DFT results

Task: estimate the B2GP-PLYP-D3(BJ)//ωB97X-D3(BJ) result for I⁻ formation from gaseous CCl2I by electron-induced ion-pair dissociation, leaving CCl2⁺ (remark: not checked against measurements).
Answer: thermochemical threshold at 0 K 7.81 eV